Relaxed structures from a DFT study of Si2Cl6 adsorbed on Si-terminated tetragonal MoSi2(112) precovered with 3.0 (Cp) per nm²

They can include metastable forms and reference structures, such as a clean host or a free molecule. Learned potentials proposed many of the starting structures, and made any amorphous part.

A slab (C25Cl6H25Mo32Si82), relaxed in rev-vdW-DF2 with the first 64 atoms held:
170
Lattice="12.8556 0 0 -0.0108 12.8556 0 0 0 30" pbc="T T F"
Si 0.033 0.033 6
Si 6.461 0.033 6
Si 3.244 3.247 6
Si 9.672 3.247 6
Si 0.028 6.461 6
Si 6.456 6.461 6
Si 3.239 9.675 6
Si 9.667 9.675 6
Si 4.03 0.817 6.673
Si 10.458 0.817 6.673
Si 0.814 4.031 6.673
Si 7.242 4.031 6.673
Si 4.025 7.245 6.673
Si 10.453 7.245 6.673
Si 0.808 10.459 6.673
Si 7.236 10.459 6.673
Mo 1.63 1.631 7.321
Mo 8.058 1.631 7.321
Mo 4.841 4.845 7.321
Mo 11.269 4.845 7.321
Mo 1.624 8.059 7.321
Mo 8.052 8.059 7.321
Mo 4.836 11.273 7.321
Mo 11.263 11.273 7.321
Si 5.657 2.445 7.968
Si 12.085 2.445 7.968
Si 2.44 5.659 7.968
Si 8.868 5.659 7.968
Si 5.652 8.873 7.968
Si 12.079 8.873 7.968
Si 2.435 12.087 7.968
Si 8.863 12.087 7.968
Si 0.015 0.015 8.641
Si 6.443 0.015 8.641
Si 3.226 3.229 8.641
Si 9.654 3.229 8.641
Si 0.01 6.443 8.641
Si 6.438 6.443 8.641
Si 3.221 9.657 8.641
Si 9.649 9.657 8.641
Mo 4.042 0.829 9.289
Mo 10.47 0.829 9.289
Mo 0.826 4.043 9.289
Mo 7.253 4.043 9.289
Mo 4.037 7.257 9.289
Mo 10.465 7.257 9.289
Mo 0.82 10.471 9.289
Mo 7.248 10.471 9.289
Si 1.642 1.643 9.937
Si 8.069 1.643 9.937
Si 4.853 4.857 9.937
Si 11.281 4.857 9.937
Si 1.636 8.071 9.937
Si 8.064 8.071 9.937
Si 4.847 11.285 9.937
Si 11.275 11.285 9.937
Si 5.639 2.427 10.609
Si 12.066 2.427 10.609
Si 2.422 5.641 10.609
Si 8.85 5.641 10.609
Si 5.633 8.855 10.609
Si 12.061 8.855 10.609
Si 2.417 12.069 10.609
Si 8.845 12.069 10.609
Mo 3.237 3.227 11.247
Mo 0.009 6.45 11.242
Mo 0.012 0.024 11.257
Mo 6.438 0.022 11.262
Mo 9.663 3.234 11.252
Mo 6.44 6.444 11.255
Mo 3.22 9.656 11.252
Mo 9.656 9.652 11.264
Si 0.805 4.024 11.833
Si 7.241 4.024 11.845
Si 0.804 10.451 11.838
Si 4.028 0.816 11.857
Si 10.449 0.817 11.857
Si 4.026 7.235 11.855
Si 10.446 7.245 11.86
Si 7.23 10.451 11.862
Si 4.833 4.862 12.749
Si 11.268 4.859 12.748
Si 1.635 8.048 12.735
Si 11.246 11.28 12.744
Si 1.648 1.628 12.753
Si 8.075 1.634 12.766
Si 8.052 8.06 12.773
Si 4.842 11.272 12.757
Mo 2.398 5.614 13.134
Mo 5.62 8.845 13.129
Mo 8.831 12.06 13.132
Mo 5.626 2.413 13.177
Mo 12.049 2.413 13.17
Mo 8.836 5.627 13.165
Mo 12.048 8.839 13.17
Mo 2.403 12.052 13.152
Si 6.467 0.02 13.849
Si 0.004 0.05 13.845
Si 3.258 3.22 13.849
Si 0.025 6.455 13.838
Si 3.256 9.678 13.846
Si 9.678 3.239 13.859
Si 6.414 6.504 13.869
Si 9.654 9.674 13.867
Si 0.82 3.958 14.282
Si 7.159 4.054 14.295
Si 0.744 10.461 14.281
Si 3.883 7.293 14.44
Si 4.012 0.748 14.469
Si 10.379 0.787 14.466
Si 10.47 7.149 14.47
Si 7.188 10.424 14.46
H 1.612 1.212 16.305
H 4.497 4.954 16.345
C 3.842 0.738 16.431
C 10.27 0.796 16.424
H 8.14 1.626 16.405
H 11.101 4.857 16.439
H 2.553 6.828 16.393
C 3.63 7.064 16.369
C 10.68 7.096 16.439
C 6.98 10.315 16.402
H 7.624 8.138 16.537
H 5.887 10.165 16.468
H 10.053 12.591 16.64
C 2.592 1.507 16.676
C 9.172 1.749 16.731
C 11.466 5.86 16.651
H 3.791 12.514 16.658
C 4.542 5.96 16.76
H 9.642 7.101 16.8
C 11.578 8.186 16.869
C 7.776 9.159 16.885
H 11.316 9.241 16.85
H 12.442 0.928 17.074
C 11.456 1.385 17.076
C 4.888 1.518 17.127
C 12.716 6.21 17.094
H 7.133 12.48 17.081
H 5.937 1.242 17.177
C 12.785 7.648 17.227
C 4.055 8.21 17.199
H 3.57 9.186 17.188
C 7.499 11.463 17.178
H 0.679 5.519 17.304
C 2.905 2.636 17.38
C 9.692 2.8 17.435
H 0.81 8.206 17.543
Cl 0.906 11.226 17.568
C 4.325 2.636 17.668
C 11.105 2.569 17.658
H 2.206 3.42 17.675
C 5.435 6.442 17.675
H 9.14 3.68 17.769
C 8.669 9.602 17.818
C 5.123 7.829 17.958
C 8.497 11.03 18
H 6.258 5.883 18.123
H 11.771 3.241 18.199
H 4.848 3.414 18.222
H 9.4 8.995 18.35
H 5.674 8.46 18.654
H 9.079 11.649 18.684
Cl 4.304 11.121 19.61
Si 0.775 11.555 19.603
Cl 0.855 0.703 19.994
Cl 11.864 10.768 20.276
Cl 2.394 8.48 20.449
Si 2.614 10.508 20.6
Cl 2.747 11.043 22.571

A slab (C25Cl6H25Mo32Si82), relaxed in rev-vdW-DF2 with the first 64 atoms held:
170
Lattice="12.8556 0 0 -0.0108 12.8556 0 0 0 30" pbc="T T F"
Si 0.033 0.033 6
Si 6.461 0.033 6
Si 3.244 3.247 6
Si 9.672 3.247 6
Si 0.028 6.461 6
Si 6.456 6.461 6
Si 3.239 9.675 6
Si 9.667 9.675 6
Si 4.03 0.817 6.673
Si 10.458 0.817 6.673
Si 0.814 4.031 6.673
Si 7.242 4.031 6.673
Si 4.025 7.245 6.673
Si 10.453 7.245 6.673
Si 0.808 10.459 6.673
Si 7.236 10.459 6.673
Mo 1.63 1.631 7.321
Mo 8.058 1.631 7.321
Mo 4.841 4.845 7.321
Mo 11.269 4.845 7.321
Mo 1.624 8.059 7.321
Mo 8.052 8.059 7.321
Mo 4.836 11.273 7.321
Mo 11.263 11.273 7.321
Si 5.657 2.445 7.968
Si 12.085 2.445 7.968
Si 2.44 5.659 7.968
Si 8.868 5.659 7.968
Si 5.652 8.873 7.968
Si 12.079 8.873 7.968
Si 2.435 12.087 7.968
Si 8.863 12.087 7.968
Si 0.015 0.015 8.641
Si 6.443 0.015 8.641
Si 3.226 3.229 8.641
Si 9.654 3.229 8.641
Si 0.01 6.443 8.641
Si 6.438 6.443 8.641
Si 3.221 9.657 8.641
Si 9.649 9.657 8.641
Mo 4.042 0.829 9.289
Mo 10.47 0.829 9.289
Mo 0.826 4.043 9.289
Mo 7.253 4.043 9.289
Mo 4.037 7.257 9.289
Mo 10.465 7.257 9.289
Mo 0.82 10.471 9.289
Mo 7.248 10.471 9.289
Si 1.642 1.643 9.937
Si 8.069 1.643 9.937
Si 4.853 4.857 9.937
Si 11.281 4.857 9.937
Si 1.636 8.071 9.937
Si 8.064 8.071 9.937
Si 4.847 11.285 9.937
Si 11.275 11.285 9.937
Si 5.639 2.427 10.609
Si 12.066 2.427 10.609
Si 2.422 5.641 10.609
Si 8.85 5.641 10.609
Si 5.633 8.855 10.609
Si 12.061 8.855 10.609
Si 2.417 12.069 10.609
Si 8.845 12.069 10.609
Mo 3.236 3.228 11.249
Mo 0.009 6.451 11.243
Mo 0.012 0.024 11.257
Mo 6.438 0.023 11.261
Mo 9.663 3.234 11.252
Mo 6.439 6.444 11.257
Mo 3.219 9.657 11.25
Mo 9.656 9.652 11.265
Si 0.805 4.025 11.834
Si 7.241 4.023 11.845
Si 0.804 10.451 11.838
Si 4.029 0.815 11.855
Si 10.449 0.818 11.857
Si 4.026 7.236 11.859
Si 10.446 7.244 11.858
Si 7.23 10.451 11.863
Si 4.831 4.862 12.748
Si 11.267 4.86 12.749
Si 1.634 8.05 12.736
Si 11.245 11.28 12.741
Si 1.647 1.63 12.751
Si 8.075 1.635 12.768
Si 8.049 8.059 12.771
Si 4.844 11.276 12.757
Mo 2.398 5.616 13.137
Mo 5.618 8.847 13.128
Mo 2.403 12.054 13.15
Mo 8.832 12.06 13.133
Mo 5.626 2.413 13.174
Mo 12.05 2.413 13.171
Mo 8.835 5.627 13.162
Mo 12.047 8.839 13.172
Si 6.466 0.024 13.847
Si 0.004 0.052 13.845
Si 0.018 6.458 13.842
Si 3.253 9.689 13.84
Si 3.255 3.226 13.85
Si 9.677 3.242 13.86
Si 6.407 6.509 13.87
Si 9.648 9.675 13.866
Si 0.805 3.971 14.283
Si 7.145 4.069 14.294
Si 0.733 10.474 14.281
Si 3.993 0.771 14.461
Si 10.381 0.787 14.468
Si 10.444 7.168 14.462
Si 3.851 7.325 14.451
Si 7.174 10.434 14.463
C 3.865 0.741 16.422
C 10.268 0.795 16.429
H 1.623 1.171 16.352
H 8.16 1.679 16.403
H 11.102 4.868 16.428
H 2.489 6.87 16.372
C 10.643 7.099 16.433
C 3.556 7.154 16.381
C 6.959 10.336 16.405
H 4.506 5.083 16.499
H 5.858 10.261 16.467
C 11.451 5.877 16.634
H 7.452 8.119 16.552
H 3.847 12.514 16.634
H 10.024 12.595 16.642
C 2.605 1.479 16.707
C 9.195 1.777 16.73
H 9.601 7.086 16.782
H 11.238 9.254 16.845
C 4.484 6.104 16.877
C 11.523 8.203 16.856
C 7.67 9.129 16.898
H 12.438 0.865 17.095
H 5.966 1.278 17.118
C 11.467 1.355 17.083
C 4.911 1.537 17.097
C 12.7 6.25 17.063
H 3.361 9.304 17.107
H 7.256 12.489 17.079
C 12.745 7.688 17.193
C 3.879 8.349 17.192
C 7.551 11.449 17.18
H 0.677 5.573 17.265
C 2.911 2.61 17.41
C 9.74 2.818 17.429
H 0.766 8.261 17.492
Cl 0.988 11.183 17.585
C 4.338 2.64 17.66
C 11.146 2.552 17.655
H 2.202 3.376 17.728
H 9.208 3.712 17.758
C 5.288 6.656 17.833
C 8.585 9.512 17.835
C 4.905 8.041 18.037
C 8.513 10.951 18.009
H 11.828 3.21 18.194
H 4.859 3.424 18.208
H 6.096 6.15 18.363
H 9.269 8.859 18.374
H 5.381 8.721 18.743
H 9.135 11.53 18.693
Si 1.625 11.577 19.51
Cl 3.672 11.628 19.536
Cl 0.872 0.516 20.122
Cl 1.749 8.107 20.413
Cl 11.655 9.7 20.595
Si 0.822 9.866 20.89
Cl 1.198 10.333 22.847

A slab (C25Cl6H25Mo32Si82), relaxed in rev-vdW-DF2 with the first 64 atoms held:
170
Lattice="12.8556 0 0 -0.0108 12.8556 0 0 0 30" pbc="T T F"
Si 0.033 0.033 6
Si 6.461 0.033 6
Si 3.244 3.247 6
Si 9.672 3.247 6
Si 0.028 6.461 6
Si 6.456 6.461 6
Si 3.239 9.675 6
Si 9.667 9.675 6
Si 4.03 0.817 6.673
Si 10.458 0.817 6.673
Si 0.814 4.031 6.673
Si 7.242 4.031 6.673
Si 4.025 7.245 6.673
Si 10.453 7.245 6.673
Si 0.808 10.459 6.673
Si 7.236 10.459 6.673
Mo 1.63 1.631 7.321
Mo 8.058 1.631 7.321
Mo 4.841 4.845 7.321
Mo 11.269 4.845 7.321
Mo 1.624 8.059 7.321
Mo 8.052 8.059 7.321
Mo 4.836 11.273 7.321
Mo 11.263 11.273 7.321
Si 5.657 2.445 7.968
Si 12.085 2.445 7.968
Si 2.44 5.659 7.968
Si 8.868 5.659 7.968
Si 5.652 8.873 7.968
Si 12.079 8.873 7.968
Si 2.435 12.087 7.968
Si 8.863 12.087 7.968
Si 0.015 0.015 8.641
Si 6.443 0.015 8.641
Si 3.226 3.229 8.641
Si 9.654 3.229 8.641
Si 0.01 6.443 8.641
Si 6.438 6.443 8.641
Si 3.221 9.657 8.641
Si 9.649 9.657 8.641
Mo 4.042 0.829 9.289
Mo 10.47 0.829 9.289
Mo 0.826 4.043 9.289
Mo 7.253 4.043 9.289
Mo 4.037 7.257 9.289
Mo 10.465 7.257 9.289
Mo 0.82 10.471 9.289
Mo 7.248 10.471 9.289
Si 1.642 1.643 9.937
Si 8.069 1.643 9.937
Si 4.853 4.857 9.937
Si 11.281 4.857 9.937
Si 1.636 8.071 9.937
Si 8.064 8.071 9.937
Si 4.847 11.285 9.937
Si 11.275 11.285 9.937
Si 5.639 2.427 10.609
Si 12.066 2.427 10.609
Si 2.422 5.641 10.609
Si 8.85 5.641 10.609
Si 5.633 8.855 10.609
Si 12.061 8.855 10.609
Si 2.417 12.069 10.609
Si 8.845 12.069 10.609
Mo 3.236 3.228 11.247
Mo 0.008 6.45 11.246
Mo 0.014 0.024 11.257
Mo 6.438 0.022 11.266
Mo 9.663 3.233 11.254
Mo 6.44 6.444 11.251
Mo 3.22 9.655 11.257
Mo 9.656 9.65 11.255
Si 0.806 4.023 11.834
Si 7.235 4.028 11.843
Si 0.805 10.453 11.835
Si 4.032 0.813 11.859
Si 10.449 0.819 11.857
Si 4.028 7.235 11.857
Si 10.446 7.242 11.857
Si 7.225 10.455 11.863
Si 11.263 4.854 12.747
Si 1.635 8.045 12.734
Si 11.253 11.285 12.732
Si 1.651 1.629 12.75
Si 8.071 1.626 12.766
Si 4.838 4.863 12.759
Si 8.049 8.059 12.76
Si 4.844 11.274 12.775
Mo 2.397 5.616 13.137
Mo 5.622 8.844 13.133
Mo 8.837 12.054 13.127
Mo 5.626 2.413 13.175
Mo 12.05 2.411 13.171
Mo 8.832 5.628 13.163
Mo 12.048 8.841 13.165
Mo 2.403 12.054 13.152
Si 0.02 0.044 13.845
Si 3.258 3.225 13.847
Si 0.015 6.456 13.841
Si 9.675 9.668 13.833
Si 6.477 0.005 13.871
Si 9.686 3.219 13.862
Si 6.426 6.492 13.866
Si 3.263 9.666 13.854
Si 0.812 3.963 14.286
Si 7.213 4.002 14.293
Si 0.77 10.434 14.275
Si 3.924 7.252 14.448
Si 10.439 0.717 14.466
Si 4.005 0.763 14.468
Si 10.456 7.153 14.466
Si 7.29 10.333 14.463
H 4.748 4.916 16.237
H 1.602 1.301 16.343
C 10.33 0.688 16.424
C 3.835 0.833 16.42
H 8.152 1.361 16.422
C 3.742 6.956 16.388
H 7.038 8.985 16.416
C 7.241 10.071 16.399
H 10.769 4.919 16.537
H 2.687 6.644 16.453
C 10.582 7.189 16.45
H 5.105 10.814 16.638
H 10.175 12.468 16.618
C 2.59 1.602 16.686
C 9.174 1.563 16.74
C 4.76 5.914 16.671
C 11.235 5.886 16.712
H 3.786 12.623 16.698
H 9.538 7.325 16.77
C 11.588 8.193 16.839
H 11.448 9.271 16.777
H 9.428 10.053 17.04
C 6.141 10.89 16.967
H 12.49 0.942 17.084
C 11.477 1.338 17.087
H 5.949 1.353 17.08
C 4.898 1.629 17.075
C 12.523 6.122 17.121
C 12.741 7.549 17.197
C 4.145 8.105 17.223
C 8.435 10.478 17.177
H 0.417 5.359 17.337
H 3.592 9.042 17.282
C 2.913 2.731 17.383
C 9.626 2.638 17.455
C 5.689 6.439 17.527
H 0.825 8.027 17.471
Cl 1.241 11.101 17.501
C 4.342 2.74 17.634
C 11.052 2.494 17.676
H 2.218 3.51 17.701
H 9.02 3.475 17.802
H 6.585 5.931 17.888
C 5.301 7.789 17.879
C 6.651 11.697 17.941
C 8.072 11.438 18.074
H 11.675 3.203 18.222
H 4.874 3.521 18.175
H 5.855 8.447 18.549
H 6.092 12.421 18.533
H 8.733 11.95 18.773
Si 0.723 11.362 19.485
Cl 11.614 10.839 19.719
Cl 1.011 0.465 20
Cl 4.07 10.569 20.299
Cl 1.864 8.051 20.352
Si 2.152 10.031 20.776
Cl 1.803 10.369 22.764

A slab (C25Cl6H25Mo32Si82), relaxed in rev-vdW-DF2 with the first 64 atoms held:
170
Lattice="12.8556 0 0 -0.0108 12.8556 0 0 0 30" pbc="T T F"
Si 0.033 0.033 6
Si 6.461 0.033 6
Si 3.244 3.247 6
Si 9.672 3.247 6
Si 0.028 6.461 6
Si 6.456 6.461 6
Si 3.239 9.675 6
Si 9.667 9.675 6
Si 4.03 0.817 6.673
Si 10.458 0.817 6.673
Si 0.814 4.031 6.673
Si 7.242 4.031 6.673
Si 4.025 7.245 6.673
Si 10.453 7.245 6.673
Si 0.808 10.459 6.673
Si 7.236 10.459 6.673
Mo 1.63 1.631 7.321
Mo 8.058 1.631 7.321
Mo 4.841 4.845 7.321
Mo 11.269 4.845 7.321
Mo 1.624 8.059 7.321
Mo 8.052 8.059 7.321
Mo 4.836 11.273 7.321
Mo 11.263 11.273 7.321
Si 5.657 2.445 7.968
Si 12.085 2.445 7.968
Si 2.44 5.659 7.968
Si 8.868 5.659 7.968
Si 5.652 8.873 7.968
Si 12.079 8.873 7.968
Si 2.435 12.087 7.968
Si 8.863 12.087 7.968
Si 0.015 0.015 8.641
Si 6.443 0.015 8.641
Si 3.226 3.229 8.641
Si 9.654 3.229 8.641
Si 0.01 6.443 8.641
Si 6.438 6.443 8.641
Si 3.221 9.657 8.641
Si 9.649 9.657 8.641
Mo 4.042 0.829 9.289
Mo 10.47 0.829 9.289
Mo 0.826 4.043 9.289
Mo 7.253 4.043 9.289
Mo 4.037 7.257 9.289
Mo 10.465 7.257 9.289
Mo 0.82 10.471 9.289
Mo 7.248 10.471 9.289
Si 1.642 1.643 9.937
Si 8.069 1.643 9.937
Si 4.853 4.857 9.937
Si 11.281 4.857 9.937
Si 1.636 8.071 9.937
Si 8.064 8.071 9.937
Si 4.847 11.285 9.937
Si 11.275 11.285 9.937
Si 5.639 2.427 10.609
Si 12.066 2.427 10.609
Si 2.422 5.641 10.609
Si 8.85 5.641 10.609
Si 5.633 8.855 10.609
Si 12.061 8.855 10.609
Si 2.417 12.069 10.609
Si 8.845 12.069 10.609
Mo 3.234 3.228 11.243
Mo 6.441 6.439 11.246
Mo 0.016 0.021 11.259
Mo 6.437 0.023 11.266
Mo 9.665 3.23 11.251
Mo 0.009 6.453 11.25
Mo 3.223 9.657 11.256
Mo 9.655 9.653 11.257
Si 0.811 4.019 11.835
Si 7.233 4.028 11.844
Si 0.802 10.457 11.841
Si 4.03 0.812 11.86
Si 10.451 0.816 11.859
Si 4.016 7.246 11.859
Si 10.452 7.241 11.857
Si 7.227 10.452 11.862
Si 4.839 4.853 12.736
Si 11.265 4.863 12.748
Si 1.644 8.042 12.75
Si 8.055 8.07 12.748
Si 11.259 11.278 12.74
Si 1.645 1.632 12.755
Si 8.075 1.621 12.758
Si 4.836 11.272 12.772
Mo 2.399 5.614 13.136
Mo 5.627 8.837 13.127
Mo 8.835 12.054 13.131
Mo 5.622 2.413 13.176
Mo 12.052 2.411 13.168
Mo 8.836 5.626 13.159
Mo 12.045 8.844 13.168
Mo 2.405 12.054 13.161
Si 0.037 0.025 13.849
Si 3.237 3.244 13.841
Si 6.49 6.469 13.833
Si 9.652 9.689 13.841
Si 6.459 0.021 13.867
Si 9.711 3.209 13.86
Si -0.003 6.482 13.857
Si 3.302 9.62 13.872
Si 7.303 3.905 14.293
Si 0.724 4.051 14.283
Si 0.879 10.324 14.283
Si 4.161 7.002 14.446
Si 10.496 0.664 14.463
Si 3.922 0.838 14.471
Si 10.354 7.265 14.464
Si 7.187 10.422 14.46
C 10.376 0.711 16.421
C 3.826 1.008 16.443
H 8.194 1.366 16.435
H 1.607 1.529 16.411
H 3.641 5.644 16.358
C 4.002 6.686 16.374
C 10.392 7.239 16.433
H 7.02 9.069 16.434
C 7.102 10.17 16.395
H 10.797 4.995 16.477
H 2.018 7.797 16.513
H 4.884 10.67 16.543
C 9.22 1.592 16.722
C 2.62 1.842 16.653
C 11.14 5.994 16.739
H 9.321 7.257 16.694
H 10.232 12.5 16.663
H 3.769 12.818 16.781
H 5.981 1.533 16.93
C 4.94 1.846 16.927
C 3.038 7.695 16.88
H 11.008 9.38 16.926
C 5.894 10.874 16.9
H 12.544 1.008 17.018
C 11.529 1.397 17.035
C 11.241 8.319 16.976
C 3.011 3.061 17.143
H 6.143 6.326 17.066
H 9.25 10.427 17.099
C 5.233 6.919 17.162
C 8.213 10.738 17.194
C 4.449 3.062 17.312
C 12.327 6.333 17.33
C 9.677 2.698 17.385
H 2.349 3.898 17.369
C 12.383 7.771 17.485
C 11.108 2.573 17.584
H 0.262 5.642 17.626
Cl 1.133 11.333 17.648
H 9.07 3.542 17.713
H 5.035 3.906 17.674
C 3.67 8.465 17.814
H 0.357 8.321 17.926
C 6.276 11.762 17.863
C 5.023 7.975 17.999
C 7.713 11.678 18.044
H 11.736 3.308 18.087
H 3.247 9.323 18.332
H 5.62 12.433 18.416
H 5.749 8.408 18.688
H 8.289 12.29 18.739
Si 0.5 11.841 19.546
Cl 11.342 11.496 19.675
Cl 0.938 0.952 19.905
Cl 3.672 10.893 20.84
Cl 1.261 8.568 20.852
Si 1.668 10.555 21.114
Cl 1.121 11.13 23.001

A slab (C25Cl6H25Mo32Si82), relaxed in rev-vdW-DF2 with the first 64 atoms held:
170
Lattice="12.8556 0 0 -0.0108 12.8556 0 0 0 30" pbc="T T F"
Si 0.033 0.033 6
Si 6.461 0.033 6
Si 3.244 3.247 6
Si 9.672 3.247 6
Si 0.028 6.461 6
Si 6.456 6.461 6
Si 3.239 9.675 6
Si 9.667 9.675 6
Si 4.03 0.817 6.672
Si 10.458 0.817 6.672
Si 0.814 4.031 6.672
Si 7.242 4.031 6.672
Si 4.025 7.245 6.672
Si 10.453 7.245 6.672
Si 0.808 10.459 6.672
Si 7.236 10.459 6.672
Mo 1.63 1.631 7.32
Mo 8.058 1.631 7.32
Mo 4.841 4.845 7.32
Mo 11.269 4.845 7.32
Mo 1.624 8.059 7.32
Mo 8.052 8.059 7.32
Mo 4.836 11.273 7.32
Mo 11.263 11.273 7.32
Si 5.657 2.445 7.968
Si 12.085 2.445 7.968
Si 2.44 5.659 7.968
Si 8.868 5.659 7.968
Si 5.652 8.873 7.968
Si 12.079 8.873 7.968
Si 2.435 12.087 7.968
Si 8.863 12.087 7.968
Si 0.015 0.015 8.641
Si 6.443 0.015 8.641
Si 3.226 3.229 8.641
Si 9.654 3.229 8.641
Si 0.01 6.443 8.641
Si 6.438 6.443 8.641
Si 3.221 9.657 8.641
Si 9.649 9.657 8.641
Mo 4.042 0.829 9.289
Mo 10.47 0.829 9.289
Mo 0.826 4.043 9.289
Mo 7.253 4.043 9.289
Mo 4.037 7.257 9.289
Mo 10.465 7.257 9.289
Mo 0.82 10.471 9.289
Mo 7.248 10.471 9.289
Si 1.642 1.643 9.937
Si 8.069 1.643 9.937
Si 4.853 4.857 9.937
Si 11.281 4.857 9.937
Si 1.636 8.071 9.937
Si 8.064 8.071 9.937
Si 4.848 11.285 9.937
Si 11.275 11.285 9.937
Si 5.639 2.427 10.609
Si 12.066 2.427 10.609
Si 2.422 5.641 10.609
Si 8.85 5.641 10.609
Si 5.633 8.855 10.609
Si 12.061 8.855 10.609
Si 2.417 12.068 10.609
Si 8.844 12.068 10.609
Mo 3.237 3.227 11.247
Mo 0.009 6.45 11.242
Mo 0.012 0.024 11.257
Mo 6.438 0.022 11.262
Mo 9.663 3.234 11.252
Mo 6.441 6.444 11.256
Mo 3.22 9.656 11.252
Mo 9.656 9.651 11.264
Si 0.805 4.024 11.833
Si 7.241 4.024 11.845
Si 0.804 10.451 11.838
Si 4.028 0.816 11.857
Si 10.449 0.818 11.857
Si 4.027 7.235 11.856
Si 10.446 7.245 11.86
Si 7.23 10.452 11.862
Si 4.832 4.862 12.75
Si 11.269 4.859 12.749
Si 1.635 8.049 12.735
Si 11.246 11.281 12.743
Si 1.65 1.628 12.754
Si 8.075 1.634 12.767
Si 8.052 8.059 12.771
Si 4.843 11.272 12.757
Mo 2.398 5.615 13.134
Mo 5.621 8.845 13.129
Mo 8.831 12.06 13.132
Mo 5.626 2.412 13.177
Mo 12.049 2.413 13.169
Mo 8.836 5.627 13.165
Mo 12.048 8.839 13.171
Mo 2.403 12.052 13.152
Si 6.47 0.017 13.85
Si 0.005 0.051 13.844
Si 0.027 6.454 13.838
Si 3.256 9.679 13.845
Si 3.261 3.219 13.851
Si 9.679 3.239 13.859
Si 6.413 6.504 13.869
Si 9.657 9.672 13.867
Si 0.827 3.951 14.281
Si 7.159 4.054 14.295
Si 0.742 10.463 14.281
Si 3.878 7.299 14.441
Si 4.026 0.734 14.468
Si 10.383 0.784 14.464
Si 10.477 7.142 14.47
Si 7.206 10.406 14.461
H 1.64 1.277 16.316
C 3.855 0.732 16.43
C 10.279 0.794 16.424
H 8.166 1.667 16.427
H 11.124 4.852 16.433
H 4.478 4.972 16.366
H 2.536 6.851 16.387
C 3.614 7.084 16.369
C 10.684 7.088 16.439
C 7.002 10.313 16.403
H 5.904 10.206 16.475
C 11.479 5.857 16.649
H 7.564 8.113 16.552
H 10.044 12.592 16.638
C 2.633 1.542 16.676
C 9.204 1.768 16.741
H 3.771 12.51 16.659
C 4.52 5.979 16.778
H 9.645 7.084 16.795
C 11.572 8.182 16.877
C 7.752 9.13 16.895
H 11.301 9.236 16.861
H 12.46 0.881 17.052
C 11.483 1.358 17.065
C 4.929 1.481 17.114
C 12.724 6.215 17.1
H 7.246 12.477 17.063
H 5.968 1.166 17.163
C 12.781 7.653 17.239
C 4.033 8.234 17.198
H 3.551 9.212 17.174
C 7.566 11.445 17.172
H 0.691 5.529 17.312
C 2.987 2.667 17.367
C 9.751 2.809 17.441
C 11.162 2.55 17.649
C 4.408 2.623 17.647
H 0.8 8.217 17.563
Cl 0.966 11.228 17.572
H 2.316 3.476 17.66
C 5.401 6.464 17.702
H 9.22 3.698 17.781
C 8.659 9.543 17.828
C 5.09 7.854 17.972
C 8.544 10.979 17.999
H 11.846 3.208 18.183
H 4.961 3.389 18.19
H 6.217 5.907 18.164
H 9.364 8.912 18.367
H 5.634 8.488 18.672
H 9.151 11.579 18.679
Cl 4.368 11.167 19.613
Si 0.838 11.591 19.601
Cl 0.911 0.746 19.958
Cl 11.93 10.809 20.291
Cl 2.465 8.539 20.511
Si 2.68 10.57 20.617
Cl 2.811 11.148 22.576
